| compound | space group | functional | remark | enthalpy of formation [eV atom⁻¹] |
|---|---|---|---|---|
| WPBr | P-6m2 | LDA | doubtful: it includes the strain energy of another functional's geometry | -0.01 |
| AgPtW6 | Pm-3 | PET-OMat-S (machine-learned potential) | - | 0.29 |